DFT results

[DFT (r2SCAN)] InScS2 (space group P63/mmc, No. 194), (10-10) biaxial strain, ε_∥ = +1%, ε_⊥ = 0: calculated lowest direct bandgap = 1.689 eV
[PET-OMat-S (machine-learned potential)] ordered LaRuSn0.5Si0.5 (space group P4mm, No. 99): elastic stiffness constant C44 = 9.95 GPa, Poisson's ratio (Voigt–Reuss–Hill average) = 0.312
[r2SCAN+rVV10] TaMnNi2O6 (space group R3, No. 146): magnetization M = 0.40 Bohr magnetons per atom
[DFT (PBEsol)] HgMgBeSe3 (space group Cm, No. 8) (remark: doubtful): directionally averaged hole effective mass (harmonic mean) = 0.325 m_e
[r2SCAN+rVV10] InGeTe3 (space group P-31m, No. 162), (0001) in-plane biaxial strain of +1%: energy relative to the unstrained structure = 1.760 meV per atom, average in-plane normal stress (+ tensile, − compressive) = 0.926 GPa
[r2SCAN+D3(BJ)] BiSc2SbS6 (space group Cm, No. 8): formation enthalpy = -1.31 eV per atom
[SevenNet-0 (machine-learned potential)] Zn2Ni6N (space group P4/mmm, No. 123) (remark: without LO-TO splitting): highest optical phonon frequency at Γ = 553 1/cm
[HSE06+D3(BJ)] C10H8BrSb3O2 (space group P21/m, No. 11): calculated lowest direct bandgap = 0.867 eV, directionally averaged hole effective mass (harmonic mean) = 0.666 m_e
[MACE-MPA-0 (machine-learned potential)] NiCoFe14 (space group I4/mmm, No. 139), (001) in-plane biaxial strain of +2%: average volume per atom = 12.0 A^3/atom
[DFT (PBEsol)] V4ZnSnC2 (space group P-6m2): density of states within about 0.2 eV of the Fermi energy = 0.656 states/eV per atom
[hybrid DFT (HSE06)] C4H7I2NTe2 (space group Cc, No. 9), +1.2% strain applied along the [001] axis: average volume per atom = 19.2 A^3/atom
[DFT (PBEsol)] Fe2CrSi3 (space group Cmmm, No. 65): formation enthalpy = -0.28 eV per atom